DFT results

Rhodium at the silicon position in 3C-carborundum (F-43m) (3C polytype, charge -1, spin 1, about Cs symmetry, nucleus: C with 3 Si at 1.84 to 1.87 Å and 1 Rh at 2.02 Å, 2.02 Å from the atom with the most spin, the higher in isotropic coupling's size of 2 such) was studied in r2SCAN on HSE06 geometries (remark: the ground state is unsure), where its spin-up minus spin-down electron count in the atom's Voronoi cell equals 0.114 electrons.